DFT results

the gas-phase dissociation MoMe6 → MoMe5 + CH3 was studied in B2GP-PLYP-D3(BJ)//ωB97X-D3(BJ) (remark: not checked against measurements), where its dissociation energy at 0 K equals 1.05 eV.
Within r²SCAN-D4//ωB97X-D3(BJ), the gas-phase dissociation P(OH)2 → P(OH) + OH (remark: not checked against measurements) is found to have a dissociation energy at 0 K of 3.97 eV.
the gas-phase dissociation ZnH(OMe) → ZnH + OCH3 was studied in CCSD(T)//ωB97X-D3(BJ) (remark: not checked against measurements), where its dissociation energy at 0 K equals 3.88 eV.
TaCl4(NH2) → TaCl3(NH2) + Cl (gas phase) was studied in r²SCAN-D4//ωB97X-D3(BJ) (remark: not checked against measurements), where its dissociation energy at 0 K equals 4.06 eV.
the gas-phase dissociation Hf(NEt2) → Hf + NEt2 was studied in B2GP-PLYP-D3(BJ)//ωB97X-D3(BJ) (remark: not checked against measurements; an atom's spin-orbit lowering may be too small), where its dissociation energy at 0 K equals 4.01 eV.
Within B2GP-PLYP-D3(BJ)//ωB97X-D3(BJ), the gas-phase dissociation AlCl(NMe2)2 → AlCl(NMe2) + NMe2 (remark: not checked against measurements) is found to have a dissociation energy at 0 K of 3.89 eV.
the gas-phase dissociation GeH2Me2 → GeHMe2 + H was studied in B2GP-PLYP-D3(BJ)//ωB97X-D3(BJ) (remark: not checked against measurements), where its dissociation energy at 0 K equals 3.55 eV.
Within r²SCAN-D4//ωB97X-D3(BJ), the gas-phase dissociation MoF5(SMe) → MoF5 + SMe (remark: not checked against measurements) is found to have a dissociation energy at 0 K of 1.73 eV.
the gas-phase dissociation GaH2Et → GaH2 + C2H5 was studied in B2GP-PLYP-D3(BJ)//ωB97X-D3(BJ) (remark: not checked against measurements), where its dissociation energy at 0 K equals 2.99 eV.
Within B2GP-PLYP-D3(BJ)//ωB97X-D3(BJ), MoF4(NH2) → MoF3(NH2) + F (gas phase) (remark: not checked against measurements) is found to have a dissociation energy at 0 K of 4.65 eV.
TiF(NH2) → Ti(NH2) + F (gas phase) was studied in PBE0-D3(BJ)//ωB97X-D3(BJ) (remark: not checked against measurements), where its dissociation energy at 0 K equals 6.33 eV.
the gas-phase dissociation Rh(O)H → RhO + H was studied in r²SCAN-D4//ωB97X-D3(BJ) (remark: not checked against measurements), where its dissociation energy at 0 K equals 2.70 eV.
Within r²SCAN-D4//ωB97X-D3(BJ), the gas-phase dissociation AlCl(NEt2) → Al(NEt2) + Cl (remark: not checked against measurements) is found to have a dissociation energy at 0 K of 3.65 eV.
the gas-phase dissociation SiHMe2Cl → SiMe2Cl + H was studied in r²SCAN-D4//ωB97X-D3(BJ) (remark: not checked against measurements), where its dissociation energy at 0 K equals 3.76 eV.
the gas-phase dissociation PbOCl → PbO + Cl was studied in r²SCAN-D4//ωB97X-D3(BJ) (remark: not checked against measurements), where its dissociation energy at 0 K equals 2.11 eV.
Within B2GP-PLYP-D3(BJ)//ωB97X-D3(BJ), the gas-phase dissociation Se(tBu)Cl → Se(tBu) + Cl (remark: not checked against measurements) is found to have a dissociation energy at 0 K of 2.68 eV.